DFT results

* rhombohedral CsGeBr₃, temperature: 800: PET-MAD corrected by r2SCAN, by classical dynamics at 300 K linear thermal expansion at 300 K in dynamics under a potential corrected by DFT 69.6 10⁻⁶/K